* HgSiSe (Pmn2_1, No. 31): GGA-PBEsol (remark: doubtful) density 7.792 g/cm³
* YNbGe (P4/nmm, No. 129): GGA-PBEsol density 6.849 g/cm³, mean distance to the nearest neighbour 2.821 Å, lattice constant a 3.989 Å, lattice constant c 7.755 Å, mean distance from the Nb site to its 8 nearest neighbours 2.792 Å
* ScCuOTe (P4/nmm, No. 129): r²SCAN density 6.200 g/cm³, mean distance to the nearest neighbour 2.389 Å, lattice constant a 3.801 Å, lattice constant c 9.347 Å, mean distance from the Sc site to its 4 nearest neighbours 2.128 Å
* Co2Ge2Si (P-3m1, No. 164): r²SCAN density 7.534 g/cm³, mean distance to the nearest neighbour 2.388 Å, lattice constant a 3.922 Å, lattice constant c 4.818 Å, mean distance from the Ge site to its 11 nearest neighbours 2.612 Å
* B2 CoGa (Pm-3m, No. 221), uniaxially strained by +2% along [001]: r²SCAN density 9.259 g/cm³, mean distance to the nearest neighbour 2.466 Å, shortest distance from Ga to its first shell of neighbours 2.466 Å, longest distance from Ga to its first shell of neighbours 2.466 Å, mean transverse strain -0.835 %
* TaMoC2 (R3m, No. 160): GGA-PBEsol density 11.73 g/cm³, mean distance to the nearest neighbour 2.179 Å, lattice constant a 3.025 Å, lattice constant c 16.12 Å, mean distance from the Mo site to its 6 nearest neighbours 2.192 Å
* La2LuAlS6 (R3, No. 146): r²SCAN density 4.816 g/cm³, mean distance to the nearest neighbour 2.527 Å, lattice constant a 6.910 Å, lattice constant c 16.81 Å, mean distance from the La site to its 6 nearest neighbours 2.953 Å
* Sr2AuSb (Amm2, No. 38): r²SCAN density 6.366 g/cm³, mean distance to the nearest neighbour 3.213 Å, lattice constant a 4.759 Å, lattice constant b 4.488 Å, lattice constant c 12.07 Å, shortest distance from Au to another atom 3.127 Å
* Hf3Zn2Sn (P4/mmm): r²SCAN density 11.42 g/cm³, mean distance to the nearest neighbour 2.892 Å, lattice constant a 3.077 Å, lattice constant c 12.06 Å, mean distance from the Sn site to its 12 nearest neighbours 3.140 Å
* rock-salt zinc sulfide: r²SCAN density 4.990 g/cm³, mean distance to the nearest neighbour 2.531 Å, lattice constant a 5.062 Å, mean distance from the S site to its 6 nearest neighbours 2.531 Å [measured: ZnS (phase not stated): density 4.08 g/cm³ (CVD)]
* SrCa3Pt4Ga2 (C2): r²SCAN density 8.596 g/cm³, mean distance to the nearest neighbour 2.753 Å, lattice constant a 7.090 Å, lattice constant b 9.062 Å, lattice constant c 7.084 Å, β of the conventional cell 106.8 °
* fluorite-type SrCl2 (Fm-3m), -2.4% uniaxial strain along [110]: HSE06+D3 density 3.127 g/cm³, mean distance to the nearest neighbour 2.987 Å, shortest distance from Cl to its first shell of neighbours 2.987 Å, longest distance from Cl to its first shell of neighbours 3.039 Å, mean transverse strain 0.906 % [measured: unstrained SrCl2 (cubic, Fm-3m): density 3.05 g/cm³]
* SrZrPd2 (P4/mmm, No. 123): GGA-PBEsol density 7.594 g/cm³, mean distance to the nearest neighbour 2.925 Å, lattice constant a 3.408 Å, lattice constant c 7.375 Å, mean distance from the Sr site to its 8 nearest neighbours 3.309 Å
* calcium pyrovanadate (Ca2V2O7) (C2/m, No. 12): r²SCAN density 2.996 g/cm³, mean distance to the nearest neighbour 1.820 Å, lattice constant a 7.234 Å, lattice constant c 4.965 Å, β of the conventional cell 102.2 °, mean distance from the Ca site to its 6 nearest neighbours 2.365 Å
* TaTiRu3Co3 (P4mm, No. 99): r²SCAN density 11.43 g/cm³, mean distance to the nearest neighbour 2.573 Å, lattice constant a 3.719 Å, lattice constant c 7.447 Å, mean distance from the Ti site to its 12 nearest neighbours 2.646 Å
* Mg8SnGe3 (Pm-3m): GGA-PBEsol density 3.276 g/cm³, mean distance to the nearest neighbour 2.784 Å, lattice constant a 6.457 Å, mean distance from Ge to its 8 nearest neighbours 2.778 Å, mean distance from Sn to its 8 nearest neighbours 2.851 Å